near-interface V_O(H)_2 defect in the SiO2/4H-SiC(11-20) stack, d_int = 0.6 Å (in a-SiO2, from interface #1) by HSE06 (remark: one site in one model; the passivant doesn't stay bonded at the defect; the defect moves or rebonds away from this site) => integrated spin density in charge state +1 1 μ_B, Hirshfeld spin on the main spin-bearing atom, Si, q = +1 0.44 μ_B
near-interface interstitial O atom in the Al2SiO5-on-GaN(0001) stack, 5.4 Å into the GaN from interface 2, the N face, (000-1), of GaN against Al2SiO5, bonded to 4 Ga at charge +2, bonded to 3 Ga at charge -2 by HSE06 (remark: one site in one model) => integrated spin density in charge state 0 0.00 μ_B, nearest-neighbour distance of the O atom (O–N), q = 0 1.435 Å, IAO partial charge on O (charge state 0) -0.51 e
O vacancy with 2 Y substituting for 2 adjacent Hf near the monoclinic HfO2(001)/amorphous SiO2 interface, distance to interface 1 = 0.2 Å, in m-HfO2 by HSE06 (remark: one site in one model; the defect moves or rebonds away from this site) => integrated spin density in charge state 0 0.00 μ_B
near-interface arsenic vacancy at the Al2O3/In0.5Ga0.5As(001) interface with cation termination, interface 1 (Al2O3 on the upper cation-terminated (001) face of In0.5Ga0.5As), 4.9 Å into In0.5Ga0.5As, bonded to 2 Ga + 2 In by HSE06 (remark: one site in one model) => integrated spin density in charge state +3 0.00 μ_B, d_min(In–In) across the vacancy, q = +3 4.95 Å